| compound | symmetry | system | theory | remark | result |
|---|---|---|---|---|---|
| reaction Ni(iPr-amd)* → Ni* + iPr-amd* on Ni/Si-terminated NiSi(111) | - | iPr-amd: N,N'-diisopropylacetamidinate | rev-vdW-DF2 | this method missed its lab check; DFT didn't follow the whole path | reaction barrier measured from the adsorbed reactant 1.21 eV |
| InGaZnO4 in the R3m structure with 25% Zr occupancy of the Ga positions (dopant density 3.1×10²¹ cm⁻³) | - | crystal with Ga and Zn in separate layers, periodic array of neutral dopants, at the undoped r2SCAN lattice, no spin-orbit coupling | LAK on r²SCAN geometries | not checked against measurements | penetration of the Fermi level into the conduction band of the impurity-free host with as many electrons in a uniform positive background 1.961 eV |
| Sn–O bond cleavage in Sn(OH)3-OSn(OH)3 (a cluster model of SnO2) by HF together with H3O⁺ in aqueous solution | - | 3 further explicit waters, etchant at 1 mol/L, its parts already together, a path on which the metal first binds the new group | LC-ωPBE-D3(BJ)/SMD//B3LYP-D4 | this method missed its lab check; the metal has fewer neighbors than in many solids, so may react far more easily than its film; the metal may hold too few waters; ωB97M-V's barriers on metals are below measured ones; forms with a further bridge, which can be much lower, were left out | ΔG‡(25 °C, largest rise from reactants or any earlier minimum) 45.1 kJ/mol; lg(k/s⁻¹) per bond from Eyring theory at 25 °C and c(preassociated etchant) = 1 mol/L 4.9 |
| silver subfluoride (Ag2F) | - | r2SCAN structure | GGA-PBEsol | - | average Fermi velocity 10.2 ×10⁵ m/s |
| amorphous InGaZnO4 of low density (5.53 g/cm³) | - | O atom (bonded to 2 Ga and 1 Zn; 3.21 Å from the defect) at an O vacancy (charge 0; the missing O was bonded to 1 In and 2 Ga; nearest metals Ga at 1.5 Å, In at 1.7 Å, Ga at 2.5 Å, Zn at 3.3 Å and In at 3.4 Å) | HSE06 on r²SCAN geometries | such values missed their lab check; a learned potential made the glass | NQCC C_Q for ¹⁷O 6.24 MHz |
| aqueous-phase complex formation equilibrium [Fe(H2O)6]³⁺ + C2H3N4⁻ ⇄ [Fe(C2H4N4)(OH)(H2O)4]²⁺ + H2O | - | ligand, in any protonation state: 3-amino-1,2,4-triazole | r²SCAN-D4/SMD//B3LYP-D4 with 12 explicit outer waters | the same calculation in ωB97M-V/SMD missed its lab check; the method's mean absolute error on like measurements is 1.9 log units | log K for binding at 25 °C 13.3 |
| α-aluminum(III) oxide | No. 167 | F-N pair (FO–NO), in its lowest form at each charge | HSE | the pair may not be bound; its two charges lie on unlike sites or axes; not checked against measurements | trap level Et − Ev (+2/+1) 0.96 eV; linear pressure coefficient of ε(+2/+1) − E_VBM -14 meV/GPa; linear pressure coefficient of E_CBM − ε(+2/+1) 65 meV/GPa |
| ordered Ge0.25Si0.75 | No. 115 | substitutional Br on the Ge site (BrGe), an ordered alloy, with the pure elements as reservoirs | rev-vdW-DF2 with HSE06 band edges | not checked against measurements | defect formation enthalpy with the Fermi energy at midgap 2.60 eV; most stable charge state with the Fermi level at midgap 1 e |
| ZrF4 bulk phase | C2/c | etch reaction ZrF4(s) + H2(g) → ZrHF3(g) + HF(g) | rev-vdW-DF2//r²SCAN+rVV10 | only r2SCAN+rVV10 has a lab check's verdict | net reaction energy per atom removed 4.09 eV |
| Si(100) 2×1 with both atoms of every dimer bearing one F | - | etch step (*Ge)SiF3 → *GeF + SiF2(g) (SiF2 leaving; once the site has reacted with 2 F2; Ge in place of three of the site's Si neighbours), 1.18 nm² cell | transition-state theory on HSE06-D3(BJ)//r²SCAN+rVV10 | r2SCAN+rVV10 missed its lab check on barriers; a higher saddle may lie on the way; the products lie above the transition state; the saddle may be that of another motion | log10 of the rate constant for crossing the barrier (in s⁻¹) at 25 °C -33.0; log10 of the rate constant for crossing the barrier (in s⁻¹) at 250 °C -12.5; log10 of the rate constant for crossing the barrier (in s⁻¹) at 600 °C -1.6 |
| a-InGaZnO (In:Ga:Zn = 4:1:1) | - | In atom (bonded to 6 O; 3.90 Å from the defect) at an O vacancy holding one H (charge +1; as H on metal; the missing O was bonded to 2 In, 1 Ga and 1 Zn; nearest metals Ga at 2.0 Å, Zn at 2.2 Å, In at 2.4 Å, In at 2.6 Å and In at 2.8 Å) | r²SCAN | not checked against measurements; a learned potential made the glass; without the cell's charged background, about 0.2 eV higher per unit of positive charge; with the core hole its sign may differ | initial-state In 1s binding energy relative to the average for indium in the defect-free film 0.07 eV; In 1s BE shift (initial state only, same atom, defective minus pristine) 0.15 eV |
| α-titanium | No. 194 | substitutional Pt (PtTi) | RPBE | the same calculation in PBEsol missed its lab check | relaxation volume ΔV_rel -4.7 Å3; slope of the defect formation energy versus biaxial strain in the (001) plane (tensile positive) 42 meV/%; strain derivative of the defect formation energy under uniaxial tension along [100] 13 meV/% |
| first-formed intermediate in the aqueous reaction of HF2⁻ with the SiGe model cluster Ge(SiH3)F2-SiH3 that breaks the germanium–silicon bond | - | 3 further explicit waters, etchant at 1 mol/L, associative path; at this point: adduct | ωB97M-V/SMD//B3LYP-D4 | - | Wiberg bond index of the Ge–Si bond to the leaving group 0.94; IAO net charge q(Ge) of the central atom 0.93 e; IAO-derived partial atomic charge on the Si being displaced 0.41 e; Ge–O Wiberg index for the newly created bond 0.69 |
| slab model of the orthorhombic Pbcn Hf0.5Zr0.5O2 (101) surface (free-standing, 7 cation layers) | - | indexed on a 4.9 × 5.7 × 5.2 Å cell, Hf and Zr in alternate planes, bare | HSE06 on r²SCAN+rVV10 geometries | not checked against measurements; the k-mesh can miss a band edge | mean ionization potential (IP) of the top and bottom surfaces 7.43 eV; electron affinity averaged over both surfaces 2.06 eV; computed Eg (counting any surface states) 5.36 eV |
| a single Al adatom on Cu(111) under 1.5% of biaxial tension | - | - | transition-state theory on PBEsol with r²SCAN+rVV10's prefactor | not checked against measurements; only a scale, as the barrier is under 3 kT | single-path hopping rate in the most favorable direction at 25 °C 4.2e+11 s⁻¹; single-path hopping rate in the most favorable direction at 100 °C 6.1e+11 s⁻¹; single-path hopping rate in the most favorable direction at 250 °C 9.2e+11 s⁻¹; single-path hopping rate in the most favorable direction at 400 °C 1.2e+12 s⁻¹ |
| hydroxylated α-cristobalite SiO2(101) (single silanols, 4.9 OH/nm²) | - | band of the antisymmetric Si-H stretch of SiH2 bonded to I and O (one mode per cell) at the reacting site after the step O-H* + SiH2I2 → O-SiH2I* + HI, 1.6 nm² cell | rev-vdW-DF2 | such values missed their lab check in r2SCAN+rVV10; the product may have lower forms | harmonic vibrational wavenumber ν̃ 2209 cm^-1 |
| amorphous phase of Si3N4 | - | one Ne atom, at one cell's bottleneck, in a ring of 6 Si and 6 N atoms, centred 1.69 Å from the nearest atom of the undisturbed glass, closest contact Ne to N 2.15 Å | r²SCAN+rVV10 | not checked against measurements; a learned potential made the glass; bonds of the glass change; the top is approximate, as no saddle converged | permeation activation energy EP (maximum along the most favorable pathway through the glass, measured from the free gas) 4.45 eV; diffusion energy barrier ΔE_diff (top of the easiest pathway through the glass, with the lowest-energy site as zero) 4.32 eV; zero-point energy correction to the permeation barrier 0.05 eV |
| gaseous NHCl | - | name: chlorohydridonitrogen | ωB97M-V without VV10//ωB97X-D3(BJ) | not checked against measurements | mean static electronic polarizability volume α′ 3.80 Å3 |
| T-phase (P4mm) BaTiO3 (001) layer between two grounded Pt (001) contacts | - | 17 cation planes thick, ending in BaO, at -3% biaxial strain, fcc Pt strained to fit the film, single domain | RPBE on r²SCAN+rVV10 geometries | not checked against measurements; an interface reacted | normal component of the electric field within the film (negative if directed against the polarisation) 0.8 MV/cm |
| elementary step Ta(CH3O)2(NH3)(ad) → Ta(CH3O)(NH3)(ad) + CH3O(ad) on ε-TaN(10-11) terminated by N atoms | - | - | rev-vdW-DF2 | - | Ta-O separation at the saddle point for the dissociating bond 3.20 angstrom; magnitude of the TS imaginary frequency with the slab atoms held fixed 70 cm^-1; q_Bader(ads) at the TS 0.29 e; ZPE difference between transition state and initial state -0.04 eV |
| reaction H2* → 2 H* on Ir(111) precovered with 1.2 (MeCp) per nm² | - | 1.61 nm² cell | harmonic transition-state theory on optB88-vdW//rev-vdW-DF2 | the same calculation in rev-vdW-DF2 missed its lab check on clean surfaces' barriers; a stray imaginary mode, so a lower structure may lie near; the saddle is mainly another motion than the bond's breaking | log₁₀ of the forward rate constant kf (s⁻¹) at 200 °C 10.8; log₁₀ of the forward rate constant kf (s⁻¹) at 300 °C 11.1; log₁₀ of the forward rate constant kf (s⁻¹) at 400 °C 11.3; base-10 logarithm of the per-site reverse rate constant in s⁻¹ at 300 °C and unit coverages 7.6; log10(reaction probability per collision from the gas) at 300 °C, site blocking by the layer ignored -0.8 |
| O3≡Si• dangling bond near the SiO2/Si0.75Ge0.25(001) interface, with the Si0.75Ge0.25 pseudomorphically strained to Si | - | 3.6 Å into the amorphous SiO2 from interface 2, total charge 0, reaction: Si-F + H2O → Si-OH + HF | r²SCAN+rVV10 + transition-state theory with a kT/h prefactor | one path at one site in one model; the products have a lower arrangement; not checked against measurements | log10 of the ZPE-corrected reverse rate constant in s⁻¹ at 125 °C 6.0; log10 of the ZPE-corrected reverse rate constant in s⁻¹ at 400 °C 9.0 |
| pseudomorphic Cu on Ag(110) | - | 3 monolayers | r²SCAN+rVV10 | two layers have merged into one denser, buckled layer | work function Φ 4.67 eV; nearest-neighbour distance between first-layer atoms and substrate Ag atoms 2.58 angstrom; atoms-in-molecules (AIM) charge per atom of the first layer 0.05 e; absolute value of the Hirshfeld-projected spin moment per atom, top layer 0.00 μ_B; εd − EF (top layer) -2.31 eV |
| a-InGaZnO (In:Ga:Zn = 2:1:1) | - | O atom (neighbours Ga at 1.83 Å (which has 4 O), Zn at 2.01 Å (4 O), In at 2.16 Å (6 O), In at 2.51 Å (6 O); 3.5 Å from the defect) at an O vacancy holding one H (charge -1; as H on metal; the missing O was bonded to 3 In and 1 Zn; nearest metals In at 2.0 Å, In at 2.1 Å, Zn at 2.3 Å, In at 2.5 Å and Zn at 3.3 Å) | HSE06 ΔSCF on r²SCAN geometries | not checked against measurements; a learned potential made the glass; it may ionize in a larger cell; metals trap two of the electrons, and in HSE06 such forms are almost never as stable as charge +1; includes a lasting rearrangement of the glass; without the cell's charged background, about 0.2 eV higher per unit of positive charge | oxygen 1s core-level binding energy minus its mean value in the film without defects 0.35 eV |
| bare monoclinic HfO2(001) | - | ordered monolayer of the sulfonic acid C8H18O3S (R-SO3H → RSO3* + H*, R = octyl, H* on a surface anion), 2.53 molecules per nm², 2 per cell | optB88-vdW on rev-vdW-DF2 geometries | not checked against measurements; includes a rearrangement of the surface | energy of reaction per attached molecule starting from the unfunctionalised substrate and the gas (negative if downhill) -3.90 eV |
| gaseous NbF5(CO) | - | - | PBE0-D3(BJ) | - | molecular dipole moment 1.69 D; ε_HOMO -11.63 eV; computed HOMO/LUMO gap, ΔEH-L 8.66 eV; zero-point correction 48.9 kJ/mol; S°_298 404 J/(mol K); harmonic vibrational frequency of the most intense IR band 693 cm^-1 |
| gas-phase ion-pair formation e⁻ + C2H3F → CH2=CF⁺ + H⁻ + e⁻ | - | parent molecule: fluoroethylene | CCSD(T)//ωB97X-D3(BJ) | not checked against measurements | 0 K thermochemical threshold energy 12.88 eV |
| diamond-structure Ge (Fd-3m) in which In replaces 0.463% of the atoms (N_In = 2.0×10²⁰ cm⁻³) | - | periodic array of neutral dopants, at the undoped r2SCAN lattice, no spin-orbit coupling, conduction band edge taken at L | TASK on r²SCAN geometries | the same calculation in HSE06 missed its lab check | optical gap widening in a charged cell of the undoped host with as many holes and a uniform negative background 0.334 eV; optical effective mass m*_opt of the dopant-free host with as many holes and a uniform neutralizing background 0.239 mₑ; bare plasma energy of the undoped host with the same number of holes in jellium 1.08 eV |
| moly disilicide (MoSi2) | No. 139 | free-standing wire, 0.46 nm across and running along [100],, 4 atoms per repeat, as Mo2Si2 | r²SCAN | this method missed its lab check on elements' work functions; magnetic here, unlike the bulk, perhaps spuriously | work function 4.30 eV |
| Se vacancy near the interface of amorphous HfO2 on monolayer WSe2 | - | 1.6 Å into the monolayer WSe2 from interface 2, at a site bonded to 3 W | HSE06+D3(BJ) | one site in one model; this method missed its lab check | vertical level above valence band of monolayer WSe2 (charge 0 to -1) 1.48 eV; E_rel (q: 0 → -1, after the vertical transition) 0.27 eV; vertical level above valence band of monolayer WSe2 (charge -1 to 0) 0.94 eV; E_rel (q: -1 → 0, after the vertical transition) 0.26 eV; configuration coordinate displacement ΔQ for the 0/-1 transition 3.0 amu^½ Å |
| beta-gallium sesquioxide | - | N-vacancy pair (NO–VO), charge +2, spin 1/2, on the O site with 4 Ga at a mean 2.01 Å and the O site with 3 Ga at a mean 1.87 Å, about C1 symmetry, nucleus: O with 3 Ga at 1.84 to 1.96 Å, 2.96 Å from the atom with the most spin | r²SCAN on HSE06 geometries | in a test radical the isotropic part was over 25% off the all-electron value | Fermi contact hyperfine coupling a_iso of ¹⁷O -5.58 MHz; anisotropic ¹⁷O hyperfine coupling constant b (A∥ = a + 2b) -5.08 MHz |
| an interstitial O2 molecule in amorphous In-Ga-Zn oxide (In:Ga:Zn = 3:1:2) | - | at a site beside a void where it rests at charge 0 as a triplet O2 molecule, with O bonded to Zn at 2.45 Å, and O bonded to no metal, Fermi level at the conduction band minimum, against O2 gas | r²SCAN | a learned potential made the glass; not checked against measurements, and a related check on crystals missed; without dispersion; one site in one model; includes a lasting rearrangement of the glass | defect formation energy, q = -1 0.71 eV |